Rh2Si in Pnma, Si_Rh center, Wyckoff 4c site of Rh, shortest interatomic distance 2.39 Å (to Si)
functional: PBEsol + defect scattering theory
remark: not checked against measurements
orientationally averaged specific residual resistivity (dilute limit): 60.8 μΩ cm per at.%

hydroxylated (-111) face of monoclinic-phase HfO2 bearing 2.3 terminal and 2.3 bridging OH groups per square nanometer, surface O atom (bonded to H, O and Hf; donating an H bond to F; 0.1 Å below the adsorbate-free surface's top heavy atom) beside reacted F2 (split into 2 × F (on Hf)), surface coverage 0.76 nm⁻²
functional: PBEsol ΔSCF on r²SCAN+rVV10 geometries
remark: its lab check passed, but had no case like this; other products may be lower; less sure, as electrons probably drifted into a level that the hole pulls down
binding energy E_b of the oxygen 1s level with respect to the vacuum level of the surface without adsorbates (calibrated to one measured line): 538.86 eV
O 1s binding energy shift relative to the substrate peak: 3.51 eV

bare β-Si3N4(0001), F atom (in F4W; bonded to W; one of 3 alike) of reacted WF6 (split into F4W (on N and Si) and 2 × F (on Si)), coverage 0.67 per nm²
functional: r²SCAN ΔSCF on r²SCAN+rVV10 geometries
remark: its lab check passed, but had no case like this; the surface is metastable, as it has a lower form; other products may be lower; less sure, as electrons probably drifted into a level that the hole pulls down
binding energy E_b of the fluorine 1s level with respect to the vacuum level of the surface without adsorbates (calibrated to one measured line): 692.24 eV

a free-standing (100) film of 6 cation layers cut from monoclinic (P21/c) Hf0.5Zr0.5O2, Hf and Zr in alternate planes, with 2 H2O taken up on each face per 27 Å² cell
functional: r²SCAN+rVV10
remark: not checked against measurements
average cation Bader charge in cation layer 1 from the surface (averaged over both surfaces): 2.66 e
average cation Bader charge in cation layer 2 from the surface (averaged over both surfaces): 2.66 e
average cation Bader charge in cation layer 3 from the surface (averaged over both surfaces): 2.66 e

ReH⁺ formation from gas-phase Re(O)H (e⁻ + Re(O)H → ReH⁺ + O + 2e⁻)
functional: r²SCAN-D4//ωB97X-D3(BJ)
remark: not checked against measurements; includes a large, rough spin-orbit shift; a ground state's spin is unsure
thermochemical onset at 0 K: 14.05 eV

intralayer Fe interstitial in free-standing monolayer 2H-WSe2
functional: rev-vdW-DF2
remark: the same atoms are lower as another defect; such values missed their lab check
acceptor ionization energy (0/1-): 1.04 eV
(0/1-) thermodynamic transition level below the conduction band edge: 0.56 eV
CTL (0/-1) w.r.t. vacuum: -4.28 eV

biaxially strained (+1.5%) clean Si(001)-(2×1), reaction AsH3(g) → AsH2* + H* (dissociative adsorption) at the two atoms of one dimer (bare Si and bare Si), A = 2.44 nm² per surface cell
functional: transition-state theory on r²SCAN+rVV10
remark: this method missed its lab check on barriers
log₁₀ of the rate of crossing the barrier from the gas, per free site, in s⁻¹, at p = 1 Torr and T = 800 °C: 4.4
log₁₀ of the rate of crossing the barrier from the gas, per free site, in s⁻¹, at p = 1 Torr and T = 1000 °C: 4.2
log10 of the surface reaction rate constant in s⁻¹, starting from the adsorbed state, at 400 °C: 9.0
log10 of the surface reaction rate constant in s⁻¹, starting from the adsorbed state, at 600 °C: 9.9
log10 of the surface reaction rate constant in s⁻¹, starting from the adsorbed state, at 800 °C: 10.4
log10 of the surface reaction rate constant in s⁻¹, starting from the adsorbed state, at 1000 °C: 10.8

polar orthorhombic (Pca21) HfO2 with Y on 6.25% of the cation sites and compensating vacancies on 1.56% of the O sites, film orientation (001), biaxial strain +1%, alloy model: one Hf30Y2O63 SQS, domain state: single, tensor axes: 1 = long axis, 3 = P direction from the fluorite reference
functional: r²SCAN+rVV10
remark: not checked against measurements
second-order elastic constant C11: 338 GPa
second-order elastic constant C22: 387 GPa
second-order elastic constant C33: 375 GPa
second-order elastic constant C23: 121 GPa
second-order elastic constant C13: 100 GPa
second-order elastic constant C12: 123 GPa

BF3 adsorbed on amorphous Al2O3 with 7.2 OH per nm², coverage 0.90 per nm², intact
functional: r²SCAN+rVV10
remark: one small patch, and a learned potential made the glass; the surface is metastable, as it has a lower form; a bond of the surface opens
adsorption-induced deformation energy of the surface: 0.40 eV
E(adsorbate in adsorbed geometry) − E(relaxed free adsorbate): 1.57 eV
interaction energy of the strained adsorbate and surface in the distortion/interaction analysis: -3.78 eV
non-local van der Waals contribution to the adsorption energy: -0.25 eV
zero-point energy change upon adsorption (ΔZPE): 0.03 eV
highest harmonic ν̃ of the adsorbate: 1214 cm^-1

polar orthorhombic (Pca21) ZrO2 with Fe on 18.8% of the cation sites and compensating vacancies on 4.69% of the O sites, 0 GPa, Zr26Fe6O61 quasirandom supercell, single configuration, single domain, 1-axis on the long axis, 3-axis on the polarization vector as defined from cubic fluorite
functional: r2SCAN
remark: not checked against measurements
second-order elastic constant C44: 64 GPa
second-order elastic constant C55: 39 GPa
second-order elastic constant C66: 77 GPa

1,3-cyclohexadiene adsorbed on Ru(10-11), 1.59 nm² cell, chd: 1,3-cyclohexadiene
functional: r²SCAN+rVV10//rev-vdW-DF2
remark: not checked against measurements; at best metastable in rev-vdW-DF2
mean adsorption energy (per adsorbate, negative for favorable adsorption) at a surface density of 0.6 nm⁻²: -3.22 eV
mean adsorption energy (per adsorbate, negative for favorable adsorption) at a surface density of 2.5 nm⁻²: -3.07 eV

non-crystalline In–Ga–Zn oxide with [In]:[Ga]:[Zn] = 1:1:4, O atom (neighbours Zn at 2.00 Å (which has 4 O), Zn at 2.00 Å (4 O), Zn at 2.06 Å (4 O), In at 2.25 Å (5 O); 2.62 Å from the defect) at interstitial H (charge 0; as H on metal; nearest metals Zn at 1.8 Å, Zn at 1.9 Å, Zn at 2.9 Å, Zn at 2.9 Å and Ga at 3.2 Å)
functional: LAK on r²SCAN geometries
remark: a learned potential made the glass; this form is never the stable one in HSE06
¹⁷O isotropic hyperfine coupling constant: -26.3 MHz
smallest-magnitude principal value of the ¹⁷O hyperfine tensor: -17.1 MHz
principal ¹⁷O HFCC (middle in magnitude): -17.3 MHz
¹⁷O HFC tensor principal value of greatest magnitude: -44.4 MHz

the transition state in the aqueous cleavage of the Si-O bond of Si(CH3)-O at a corner of the cage Si4O6, whose other corners bear H (a cluster model of a low-k organosilicate) by water (helped by H3PO4), 3 further explicit waters, etchant at 1 mol/L, direct path with no adduct; at this point: Si-O forms, Si-O breaks and 4 H transfers
functional: ωB97M-V/SMD//B3LYP-D4
WBI(Si–O_leaving): 0.33
net atomic charge of the silicon centre from intrinsic atomic orbitals: 1.76 e
IAO atomic charge on the departing O atom: -0.91 e
WBI(Si–O, forming): 0.42

water-induced Si–N bond scission in aqueous Si(OH)3-NHBH2 (a molecular model of SiBN), +3 explicit H2O, pure H2O, associative
functional: LC-ωPBE-D3(BJ)/SMD//B3LYP-D4
remark: this method missed its lab check; the change with temperature is unreliable; ωB97M-V's Si-N barriers are far below those from measured etch rates
log10 k (Eyring, per bond, k in s⁻¹, 80 °C, pure water): -4.8
log10 k (Eyring, per bond, k in s⁻¹, 160 °C, pure water): -3.2

polar orthorhombic (Pca21) Hf0.5Zr0.5O2 with Ba on 3.12% of the cation sites and compensating vacancies on 1.56% of the O sites, film orientation (111), biaxial strain -1%, alloy model: one Zr16Hf15BaO63 SQS, domain state: single, tensor axes: 1 = long axis, 3 = P direction from the fluorite reference
functional: r2SCAN
remark: not checked against measurements
d33,f (clamped film, out-of-plane): -3.47 pm/V

oxygen vacancy near the a-HfO2/a-In3GaZn2O8 interface, layer: amorphous HfO2, distance from interface 1: 2.0 Å, bonded atoms: 2 Hf + 1 Zn
functional: HISS
remark: one site in one model; not converged with the cell's size; a lower structure may be missing; the same calculation in HSE06 missed its lab check
defect level (+2/0) above E_V of a-In3GaZn2O8: 3.19 eV